{"compound": "alpha-Al2O3", "space_group": "R-3c", "system": "Na on Al's site, charge +1, spin 3/2, about C3 symmetry, nucleus: Na with 6 O at 2.12 to 2.23 Å, part of the defect, 2.12 Å from the atom with the most spin", "method": "PBEsol on HSE06 geometries", "remark": "the ground state is unsure; the isotropic part lacks core polarization", "isotropic part of the sodium-23 hyperfine tensor [MHz]": 0.69, "anisotropic ²³Na hyperfine constant b (A∥ = a + 2b) [MHz]": -0.18}